compound & symmetry & case & theory & remark & result \\
\hline
atomic fluorine on the stepped (211) surface of iridium & - & fluorine overlayer of 9.6 atoms/nm² (7 per cell), most loosely bound atom at its most stable binding site, others left adsorbed & rev-vdW-DF2 & - & height of F above the clean surface's top atoms 1.17 Å; distance from F to the nearest Ir 1.94 Å; distance from F to the nearest other F of the layer 2.84 Å; Bader charge of F -0.49 e \\
NbAl3 & I4/mmm & Au diffusion via vacancies, on the Al sublattice, in a pair with one Al vacancy & RPBE on r2SCAN geometries & not checked against measurements & solute-vacancy binding energy (positive if they attract) -0.15 eV \\
amorphous In-Ga-Zn oxide (In:Ga:Zn = 3:1:2) & - & O atom (of a hydroxyl; neighbours Zn at 1.89 Å (which has 4 O), Zn at 1.97 Å (5 O); H at 0.968 Å; 0.97 Å from the defect) at interstitial H (charge -1; as a hydroxyl; nearest metals Zn at 2.4 Å, Zn at 2.5 Å, Ga at 2.9 Å, Ga at 3.2 Å and In at 3.3 Å) & r2SCAN ΔSCF & a learned potential made the glass; it may ionize in a larger cell; metals trap two of the electrons, and in HSE06 such forms are almost never as stable as charge +1; includes a lasting rearrangement of the glass; without the cell's charged background, about 0.2 eV higher per unit of positive charge & core-level O 1s binding-energy shift (relative to its element's mean in the defect-free film) 1.20 eV \\
oxidative addition Pt(CH2CHCH2)2(g) + N2H4(g) → Pt(CH2CHCH2)2(NH2)2(g) & - & - & transition-state theory with Eckart tunneling on PW6B95-D3(BJ)//ωB97X-D3(BJ) & the same calculation in ωB97M-V missed its lab check on rates; spin-contaminated; may be far slower at low pressure & log10 of the rate constant in cm³ molecule⁻¹ s⁻¹ (100 °C, high-pressure limit) -44.2; log10 of the rate constant in cm³ molecule⁻¹ s⁻¹ (200 °C, high-pressure limit) -37.8; log10 of the rate constant in cm³ molecule⁻¹ s⁻¹ (300 °C, high-pressure limit) -33.5; log10 of the rate constant in cm³ molecule⁻¹ s⁻¹ (400 °C, high-pressure limit) -30.5 \\
reaction TaH2Cp2* → TaHCp2* + H* on N-terminated ε-TaN(10-11) & - & - & optB88-vdW//rev-vdW-DF2 & the same calculation in rev-vdW-DF2 missed its lab check; an adsorbate's ring lies on the surface, and has nearly left its metal & activation barrier from the adsorbed reactant 0.28 eV \\
Ru & Fm-3m & compressed along the [111] axis, cell otherwise free to relax & DFT-r2SCAN & - & volume change (at 0.8% compressive strain) -0.5 %; volume change (at 2% compressive strain) -1.2 %; volume change (at 4% compressive strain) -2.3 % \\
zinc-blende CdTe & F-43m & As_Te, defect charge of -1 & DFT-r2SCAN & such values missed their lab check, which had only other elements & initial-state Cd 3d binding-energy shift from the perfect crystal (mean over 4 atoms 2.6 Å from the defect's centre) -0.57 eV; initial-state Te 3d binding-energy shift from the perfect crystal (mean over 12 atoms 4.6 Å from the defect's centre) -0.30 eV \\
Al(dmap)(CH3)2 adsorbed on Al/Cu-terminated η2-CuAl(001) (axes b < c < a) & - & dmap: 1-dimethylamino-2-propoxide & rev-vdW-DF2 & - & longest C-C bond length within the adsorbate 1.54 Å; Al-O bond length within the adsorbate 1.89 Å; C-O bond length within the adsorbate 1.46 Å; longest C-N bond length within the adsorbate 1.50 Å \\